- cubic RuSi (Pm-3m, cubic), Ru randomly substituted for Si, 6.1 per 100 lattice sites, or 12% of the Si sites: DFT-PBEsol typical nearest-neighbour Si–Si separation 2.86 angstrom, typical nearest-neighbor distance from Si to Ru 2.44 angstrom, typical nearest-neighbour Ru–Ru separation 2.68 angstrom
- gaseous Ti(C5Me5)(OMe)3, name: trimethoxo(pentamethylcyclopentadienyl)titanium: ωB97X-D3(BJ) minimum bond angle θ(O–Ti–O) 100 degrees, largest O–Ti–O bond angle 105 degrees
- clean alpha-Al2O3 (0001), ordered monolayer of the carboxylic acid C12H24O3 (R-COOH → RCOO* + H*, R = 11-hydroxyundecyl, H* on a surface anion), 2.56 molecules per nm², 1 per cell: rev-vdW-DF2 (remark: this kind of calculation missed its lab check) monolayer thickness (top atom of the uncoated surface to top atom of the molecules, excluding H) 9.7 angstrom
- perovskite-phase SrTiO3, (110) film clamped to the lattice of SrIrO3, space group Cc, pseudocubic axes a ≤ b, single domain at 0 K and fixed strain: DFT (LDA) (remark: the same calculation in r2SCAN+rVV10 missed its lab check; a very soft mode makes the permittivity uncertain normal to the film; the cell is polar, so this may be a frozen ferroelectric's response; omits the quantum motion that keeps real SrTiO3 non-polar) mean static relative permittivity 520, through-thickness static relative permittivity 424, static dielectric tensor component εaa 630, static εr along b 630, static permittivity εc 306
- tetragonal GeSi3 (P-4m2, tetragonal), Gd atom occupying a Ge lattice site, an ordered alloy, with chemical potentials relative to the elements of 0 eV for Gd and 0 eV for Ge: r2SCAN with HSE06 band edges (remark: not converged with the cell's size; the guest's 4f shell is frozen; not checked against measurements) ΔEf(q = +1) with the Fermi energy at the VBM 2.11 eV, ΔEf(q = 0) with the Fermi energy at the VBM 2.57 eV, ΔEf(q = -1) with the Fermi energy at the VBM 2.85 eV, ΔEf(q = -2) with the Fermi energy at the VBM 4.33 eV, defect formation energy E^f for a mid-gap Fermi level 2.39 eV
- a 6-atom Mo cluster on bare monoclinic HfO2(-111), lowest form found, unreacted with the surface: r2SCAN+rVV10 (remark: this method missed its lab check; rests on an intact structure that is metastable against reacting with the surface) island binding energy per atom with respect to well-separated adatoms (> 0 if bound) 2.52 eV, dissociation energy for loss of one atom as an isolated adatom 3.30 eV
- cubic AlP, Zn atom occupying an Al lattice site, charge -1, no free-carrier scattering: r2SCAN + T-matrix and Boltzmann transport (remark: this method missed its lab check on dopants that give free carriers; the defect's scattering is probably a little low) 300 K lattice thermal conductivity at a defect density of 1E17 cm-3 106 W m-1 K-1, lattice thermal conductivity κL (300 K, 1e18 defects/cm³) 104 W m-1 K-1, lattice thermal conductivity κl (300 K, 1e19 defects/cm³) 92.7 W m-1 K-1, κph (T = 300 K, N_def = 1 × 10²⁰ cm⁻³) 56.1 W m-1 K-1, lattice thermal conductivity at 300 K for a defect concentration of 1 × 10²¹ cm⁻³ 22.5 W m-1 K-1
- the gas-phase dissociative ionization e⁻ + NiCl2(NMe3) → NiCl(NMe3) + Cl⁺ + 2 e⁻: B2GP-PLYP-D3(BJ)//ωB97X-D3(BJ) (remark: not checked against measurements) thermochemical threshold at 0 K 15.78 eV
- adsorbed layer of CH3 on Si-terminated NiSi2(111), 1.15 nm² cell: rev-vdW-DF2 (remark: the surface itself rearranges) work function at an adsorbate density of 8.7 nm⁻² 3.88 eV, average net Bader charge on each adsorbate at 8.7 nm^-2 -0.64 e, work function at an adsorbate density of 9.5 nm⁻² 3.86 eV, average net Bader charge on each adsorbate at 9.5 nm^-2 -0.64 e
- electron-attachment-induced dissociation of gaseous AsO into As⁻ and a neutral oxygen atom: PBE0-D3(BJ)//ωB97X-D3(BJ) (remark: not checked against measurements) thermochemical threshold at 0 K 3.94 eV
- gas-phase reaction Cu(acac)(NCMe) → Cu(acac) + MeCN, NCMe: acetonitrile, acac: acetylacetonato: ωB97M-V//PBE0-D3(BJ) (remark: this method missed its lab check) bond-breaking enthalpy at 298 K 103.2 kJ mol⁻¹, Gibbs free energy change of the reaction at 298 K and 1 bar 68 kJ mol⁻¹, Gibbs free energy change of the reaction at 500 K and 1 bar 41 kJ mol⁻¹, Gibbs free energy change of the reaction at 700 K and 1 bar 15 kJ mol⁻¹
- reaction Ru(EtCp)(dmpd)* → Ru(CH3C(CH)CHC(CH2)CH3)(EtCp)* + H* on Ru(0001) precovered with 0.6 dmpd per nm², 1.59 nm² cell, dmpd: 2,4-dimethylpentadienyl: harmonic transition-state theory on r2SCAN+rVV10//rev-vdW-DF2 (remark: the same calculation in rev-vdW-DF2 missed its lab check on clean surfaces' barriers; any barrier to entering the layer is left out; may be too fast, as any rise to the separated fragments isn't counted) log10 of the reactive sticking probability at 300 °C, assuming no blocking by the layer 0.0
- non-crystalline InGaZnO4 with 6.9 surface OH per nm², reaction O-H* + O-Si(SiCl3)Cl2* → (O)2Si(SiCl3)Cl* + HCl (later ligand exchange; following O-H* + Si2Cl6 → O-Si(SiCl3)Cl2* + HCl; the grafted Si is bonded to one O of the surface; SiCl3 = trichlorosilyl), 1.16 nm² cell: HSE06-D3(BJ)//r2SCAN+rVV10 (remark: not checked against measurements; may be largely strain; one patch of a glass that a learned potential made) energy change of reaction, final state = separated products 0.28 eV, surface reaction energy excluding product desorption -0.21 eV, E_des of the gaseous product 0.50 eV
- non-crystalline SiO2 carrying 4.1 OH per nm² of surface, C atom (in C7H11HfN; bonded to H, 2 C and Hf; one of 5 alike) of the adsorbed product of the step O-H* + O-Hf(C5H5)(NMe2)2* → (O)2Hf(C5H5)(NMe2)* + HNMe2 (earlier: HfCp(NMe2)3 binds at O-H and loses NMe2 as HNMe2), coverage 0.69 per nm²: r2SCAN ΔSCF on r2SCAN+rVV10 geometries (remark: its lab check passed, but had no case like this; one small patch, and a learned potential made the glass; the surface is metastable, as it has a lower form; the product may have lower forms) binding energy Eb of the carbon 1s level with respect to the vacuum level of the surface without adsorbates (calibrated to one measured line) 290.71 eV
- Si2H6 adsorbed on Si-terminated C54-TiSi2(111) precovered with 3.7 N(CH3)2 per nm², 1.36 nm² cell: rev-vdW-DF2 (remark: this method missed its lab check on clean surfaces; an adsorbed state may be short-lived; it may split as it lands; it binds differently on the clean surface) shift in adsorption energy vs. the clean surface (positive if weaker) 0.25 eV
- decomposition of adsorbed CH2OH to adsorbed CH2 and adsorbed OH on the Ir(211) surface: rev-vdW-DF2 (remark: this method missed its lab check) Ea from the adsorbed reactant 0.53 eV
- gas-phase reaction Rh(cod)Cp → Rh(cyclo[CH2CH2CHCHCH2CHCHCH]) + CpH, cod: 1,5-cyclooctadiene: r2SCAN-D4//PBE0-D3(BJ) (remark: the same calculation in ωB97M-V missed its lab check on main-group barriers; the saddle lies below the separated products) ΔH‡_298 (single step) 309.7 kJ mol⁻¹
- diamond cubic Si (Fd-3m), Se on Si's site next to Sn on Si's site, charge +2, atom: Si with 3 Si at 2.34 to 2.36 Å and 1 Se at 2.48 Å, 2.5 Å from the defect: r2SCAN ΔSCF (remark: such values missed their lab check; one k-point can split like atoms by about 0.3 eV; the frozen core may make Si's shifts 10 to 20% too large; less sure, as charge may have moved towards the hole) EB(Si 2p) − EB(Si 2p, perfect crystal) 1.41 eV, ΔEB(Si 2p) due to final-state effects (vs. the pristine host) -0.07 eV
- isolated Ta atom on free-standing monolayer 1H-MoS2 containing a tilt grain boundary of misorientation angle 21.8° made of 5- and 7-membered rings with S-S homoelemental bonds, where it lands, in a periodic sheet of 120 atoms: HSE06+rVV10 on r2SCAN+rVV10 geometries (remark: the cell has a second, opposite boundary) energy of the highest occupied state referenced to the atom-side vacuum level -5.82 eV, absolute LUMO level on the vacuum scale, atom side -5.41 eV
- hydroxylated hexagonal La2O3(0001), with 10.0 OH per nm², reaction OH* + MeSO3H → O3SMe* + H2O (surface group's replacement), 1.20 nm² cell: r2SCAN+rVV10 (remark: not checked against measurements; the product isn't quite the equation's) reaction energy from separated reactants to separated products -1.67 eV, pre-desorption reaction energy, from separated reactants to adsorbed products -1.89 eV, E_des of the gaseous product 0.22 eV
- amorphous InGaZnO_x (In/Ga/Zn molar ratio 1/4/1), O atom (bonded to 3 Ga; 3.25 Å from the defect) at an O vacancy (charge +2; the missing O was bonded to 1 In and 2 Ga; nearest metals Ga at 2.4 Å, In at 2.5 Å, Ga at 2.9 Å, Ga at 2.9 Å and Ga at 3.3 Å): HSE06 on r2SCAN geometries (remark: such values missed their lab check; a learned potential made the glass) nuclear quadrupole coupling constant C_Q of ¹⁷O 4.82 MHz
- amorphous In-Ga-Zn oxide (In:Ga:Zn = 10:1:1), In atom (bonded to 6 O; 3.44 Å from the defect) at an O vacancy holding one H (charge +1; as H on metal; the missing O was bonded to 3 In; nearest metals In at 2.1 Å, In at 2.2 Å, In at 2.3 Å, In at 3.5 Å and In at 3.8 Å): DFT-r2SCAN (remark: such values missed their lab check, which had only other elements; a learned potential made the glass) quadrupole coupling constant C_Q of ¹¹⁵In -68 MHz, η (EFG) 0.47
- the gas-phase dissociative ionization e⁻ + InH2(OH) → InH2 + OH⁺ + 2 e⁻: CCSD(T)//ωB97X-D3(BJ) (remark: not checked against measurements) thermochemical threshold at 0 K 16.91 eV
- Ta2O5 glass, reaction Ta-O + NH3 → Ta-NH2 + H-O of one molecule with one Ta-O bond, at one 2.04 Å bond picked for a low transition state, with the attacked Ta bonded to 6 O, and the leaving O to 2 Ta at an angle of 159° to the bond: r2SCAN on r2SCAN+rVV10 geometries (remark: not checked against measurements; a learned potential made the glass; other bonds change too; the search is unsure in glasses with a metal; includes a lasting rearrangement of the glass) pre-reactive complex energy relative to the separated reactants (free molecule and empty glass) -0.48 eV
- aqueous-phase attack of the HF2⁻ ion that cleaves the Si–N bond of Si(NHSiH3)(NH2)2-NHSiH3 (a cluster representing silicon nitride), 3 further explicit waters, etchant at 1 mol/L, associative path: ωB97M-V/SMD//B3LYP-D4 (remark: this method missed its lab check) ΔE(TS3, H transfer) relative to isolated reactants -29.5 kJ mol⁻¹, relative electronic energy of intermediate 4 (adduct, separated reactants = 0) -70.8 kJ mol⁻¹, ΔE_elec(separated reactants → adduct IM5) -72.1 kJ mol⁻¹, electronic energy of the fourth transition structure (breaking of the Si–N bond) measured from the reactants at infinite separation -56.3 kJ mol⁻¹, electronic energy of the product complex relative to the isolated reactants -115.3 kJ mol⁻¹
- bixbyite In2O3 (Ia-3, cubic), P atom occupying an O lattice site, net spin 1 μB at charge +4 and 0 μB at charge +3: DFT-HSE06 (remark: it has rearranged away from the named sites; one charge is never the lowest (negative U)) E(4+/3+) - E_VBM 1.38 eV, E_CBM - E(4+/3+) 1.23 eV
- Ni impurity at the Σ5 (310)[001] symmetric tilt grain boundary in face-centered cubic Rh, substituting on the most open Rh site, one solute atom per 0.91 nm²: DFT-r2SCAN (remark: this method missed its lab check) energy change on moving the solute from a substitutional site in bulk Rh to the segregation site 0.09 eV
- antipolar orthorhombic (Pbca) Hf0.5Zr0.5O2 with Ge on 6.25% of the cation sites, clamped to the polar phase's (111) plane at +1% biaxial strain, in its own lowest orientation, one quasi-random Hf15Zr15Ge2O64 cell: r2SCAN+rVV10 (remark: not checked against measurements) shortest cell edge in the pseudocubic setting 5.032 angstrom, median of the three pseudocubic lattice parameters 5.086 angstrom, length of the longest pseudocubic cell edge 5.248 angstrom
- antipolar orthorhombic (Pbca) ZrO2 with Ti on 6.25% of the cation sites, clamped to the polar phase's (001) plane at -1% biaxial strain, in its own lowest orientation, one quasi-random Zr30Ti2O64 cell: r2SCAN+rVV10 (remark: not checked against measurements) shortest cell edge in the pseudocubic setting 4.990 angstrom, median of the three pseudocubic lattice parameters 5.086 angstrom, length of the longest pseudocubic cell edge 5.212 angstrom
- Ag solute at the Σ9(221)[1-10] STGB in bcc Mo, substituting on the most open Mo site, one solute atom per 0.89 nm²: DFT-r2SCAN (remark: this method missed its lab check) energy change on moving the solute from a substitutional site in bulk Mo to the segregation site -1.11 eV
- F-exchanged β-Si3N4(0001) (initially 6.0 NH2 and 6.0 NH per nm², 0.7 NH2 per nm² replaced by F), 1.50 nm² cell: r2SCAN+rVV10 average Bader charge, before surface modification, on surface Si atoms that receive 1 added F 3.22 e, mean Bader charge of surface Si bonded to 1 added F, after modification 3.26 e, mean Si–N back-bond length before modification, for back bonds that stay intact, surface Si bonded to 1 of the added F 1.723 angstrom, mean bond distance from surface Si carrying 1 added F to its back-bonded N neighbors, intact bonds, after modification 1.708 angstrom
- a-Ga-Zn-O (cation ratio Ga:Zn = 1:1), O atom (bonded to 2 Ga and 1 Zn; 2.94 Å from the defect) at interstitial H (charge -1; as H on metal; nearest metals Zn at 1.7 Å, Zn at 1.9 Å, Ga at 2.4 Å, Ga at 3.2 Å and Zn at 3.3 Å): DFT-r2SCAN (remark: not checked against measurements; a learned potential made the glass; usually not the lowest form at this charge; without the cell's charged background, about 0.2 eV higher per unit of positive charge; with the core hole its sign may differ) initial-state chemical shift of the O 1s binding energy from its mean in the defect-free film -0.04 eV, O 1s BE shift (initial state only, same atom, defective minus pristine) -0.06 eV